First-principles data

HISS gives Ge_Zn-H complex near the a-Al2O3/a-InGaZn4O7 interface (2.3 angstroms inside the InGaZn4O7 (amorphous) from interface 1) (remark: one site in one model; its depth differs with its charge; not checked against measurements) an E_reaction (passivation, H2 reservoir) at E_F = E_midgap of amorphous InGaZn4O7, negative for exothermic of -0.74 eV.
r²SCAN gives an O vacancy with added 2 H near the interface of amorphous Al2O3 on β-Ga2O3(-201) (1.1 Å into the β-Ga2O3 from interface 1) (remark: one site in one model; the passivant doesn't stay bonded at the defect; includes a wider rearrangement of the stack; not checked against measurements) a passivation reaction energy (negative if exothermic) exchanging atoms with H2 molecules (Fermi level at mid-gap of β-Ga2O3) of -1.36 eV.
r²SCAN predicts that V_O–H complex near the a-Al2O3/a-InGaZnO4 interface (0.4 angstroms inside the Al2O3 (amorphous) from interface 2) (remark: one site in one model; includes a wider rearrangement of the stack; an unsure charge correction; a lower structure may be missing; the passivant doesn't stay bonded at the defect; not checked against measurements) has an E_reaction (passivation, H2 reservoir) at E_F = E_midgap of amorphous InGaZnO4, negative for exothermic of -2.00 eV.
r²SCAN gives an N dangling bond (backed by two Si) with added H near the interface of SiO2 on Si3N4 (5.1 angstroms inside the Si3N4 (amorphous) from interface 1) (remark: one site in one model; a lower structure may be missing; not checked against measurements) an E_reaction (passivation, H2 reservoir) at E_F = E_midgap of amorphous Si3N4, negative for exothermic of -1.27 eV.
HISS gives V_O with 2 added H near the a-SiO2/a-InGaZnO4 interface (2.2 angstroms inside the InGaZnO4 (amorphous) from interface 1) (remark: one site in one model; a lower structure may be missing; the passivant doesn't stay bonded at the defect; includes a wider rearrangement of the stack; an unsure charge correction; not checked against measurements) an E_reaction (passivation, H2 reservoir) at E_F = E_midgap of amorphous InGaZnO4, negative for exothermic of -4.37 eV.
HSE06 predicts that Al_In-H complex near the a-Al2O3/a-In3GaZn2O8 interface (0.1 angstroms inside the Al2O3 (amorphous) from interface 1) (remark: one site in one model; includes a wider rearrangement of the stack; not checked against measurements) has an E_reaction (passivation, H2 reservoir) at E_F = E_midgap of amorphous In3GaZn2O8, negative for exothermic of -2.13 eV.
HISS gives an N dangling bond (backed by three Ga) with added H near the interface of SiO2 on the polar faces of GaN (d = 1.1 Å into GaN, interface 2: N-polar GaN(000-1)/SiO2) (remark: one site in one model; a lower structure may be missing; not checked against measurements) an energy change upon passivation, with atoms supplied by or released as H2 molecules and the Fermi energy at the center of the GaN bandgap (negative when exothermic) of -2.77 eV.
r²SCAN gives a regular Si-Si bond with added H near the interface of SiO2 on Si(001) (model 3) (1.6 Å into the Si from interface 1) (remark: one site in one model; the passivant doesn't stay bonded at the defect; the defect moves or rebonds away from this site; not checked against measurements) an energy of the passivation reaction with respect to free H2 molecules, for a Fermi level at the center of the Si bandgap (negative values exothermic) of 0.45 eV.